With transition-state theory on RPBE//r2SCAN+rVV10, we obtain for the reaction O-Hf(OMe)3* + H2O + H2O → O-Hf(OH)(OMe)2* + MeOH + H2O (co-reactant's ligand exchange; following O-H* + Hf(OMe)4 → O-Hf(OMe)3* + MeOH; the grafted Hf is bonded to one O and one OH of the surface) on OH-terminated α-cristobalite SiO2(101), 4.9 single SiOH/nm² (A = 1.63 nm² per surface cell) (remark: r2SCAN+rVV10 missed its lab check on barriers; a lower path may exist; the products lie above the transition state) a log10 of the rate constant of crossing the barrier in s⁻¹ (from the adsorbed state, 100 °C) of 10.3, a log10 of the rate constant of crossing the barrier in s⁻¹ (from the adsorbed state, 200 °C) of 10.8, a log10 of the rate constant of crossing the barrier in s⁻¹ (from the adsorbed state, 300 °C) of 11.2 and a log10 of the rate constant of crossing the barrier in s⁻¹ (from the adsorbed state, 400 °C) of 11.5. Calculations on the reaction H* + H* → H2(g) (recombinative desorption) at neighbouring atoms of two dimers in one row (Si-H and Si-H) on H-terminated Si(001)-(2×1) under −1.5% in-plane strain (A = 2.29 nm² per surface cell) with transition-state theory on r2SCAN+rVV10 (remark: this method missed its lab check on barriers) yield a log10 of the rate constant of crossing the barrier in s⁻¹ (400 °C) of -3.1, a log10 of the rate constant of crossing the barrier in s⁻¹ (600 °C) of 0.9, a log10 of the rate constant of crossing the barrier in s⁻¹ (800 °C) of 3.4 and a log10 of the rate constant of crossing the barrier in s⁻¹ (1000 °C) of 5.2. Calculations on the reaction SiCl2(g) + Cl* → SiCl3* (insertion in a surface bond) at a surface Ge atom next to Ge on Cl-covered Si(001)-2×1 (2.36 nm² cell) with transition-state theory on ωB97M-V//r2SCAN+rVV10 (remark: not checked against measurements) yield a log10 of the rate constant of crossing the barrier in s⁻¹ (from the adsorbed state, 800 °C) of 10.0.